{"compound": "gas-phase reaction IrCp(CO)(PH3) → IrCp(PH3) + CO", "method": "r2SCAN-D4//PBE0-D3(BJ)", "remark": "not checked against measurements; a species has a lower, rearranged form", "DH_298 (bond dissociation enthalpy) [kJ mol⁻¹]": 311.1}
{"compound": "HF* on F-precovered Ir(211), 14.6 F nm⁻²", "system": "surface cell area 1.09 nm²", "method": "r2SCAN+rVV10//rev-vdW-DF2", "remark": "the same calculation in rev-vdW-DF2 missed its lab check on clean surfaces; an adsorbed state may be short-lived; the layer has a lower arrangement that the search missed", "adsorption energy, with more negative values meaning stronger binding [eV]": -0.31, "shift in adsorption energy vs. the clean surface (positive if weaker) [eV]": 0.08}
{"compound": "β-Si3N4(0001) slab carrying 6.0 OH and 6.0 NH surface groups per nm²", "system": "inhibitor layer of bis(dimethylamino)dimethylsilane (bound by SiMe2(NMe2)2 + H* → SiC4H12N* + C2H7N), 1.50 nm² supercell", "method": "r2SCAN+rVV10", "remark": "this method missed its lab check on layers' densities and losses; the slab has a lower form", "coverage at saturation, defined by site exhaustion or by further molecules gaining over 0.6 eV less than the first [molecules per nm²]": 2.0}
{"compound": "ZrOs", "space_group": "Pm-3m", "system": "r2SCAN structure", "method": "HSE06 + Boltzmann transport with a constant mean free path", "remark": "the same calculation in r2SCAN missed its lab check", "ordinary Hall effect (OHE) coefficient at 295 K (weak field, negative for electrons) [×10⁻¹⁰ m³/C]": 4.26}